reaction Rh(cod)(Cp)* + O* → Rh(cod)* + cyclo[CH(O)CHCHCHCH]* on Rh(100), cod: 1,5-cyclooctadiene
functional: harmonic transition-state theory on rev-vdW-DF2
remark: this method missed its lab check on barriers; the path may rise further; the barrier may be too low, as DFT didn't follow the whole path; only an estimate, as no saddle converged
log10 of the forward rate constant in site⁻¹ s⁻¹ at 200 °C and unit coverages: 6.1
log10 of the forward rate constant in site⁻¹ s⁻¹ at 300 °C and unit coverages: 7.2
log10 of the forward rate constant in site⁻¹ s⁻¹ at 400 °C and unit coverages: 8.0
log10 of the reverse rate coefficient in s⁻¹ per surface site at 300 °C, for unit coverages of the reacting species: -6.2